rev-vdW-DF2 gives the dissociation of adsorbed RhF₆ into adsorbed RhF₅ and F on Al/Rh-terminated RhAl(110) at a preadsorbed Rh coverage of 15.8 nm⁻² (supercell area of 1.01 nm²) (remark: the surface itself rearranges) a Rh-F bond length in the transition state (breaking bond) of 2.33 Å, an abs(ν_imag) at the TS, rigid slab of 59 cm-1, a net charge on the adsorbate at the saddle point (Bader partitioning) of -1.68 e and a ZPE correction to the forward barrier of -0.04 eV.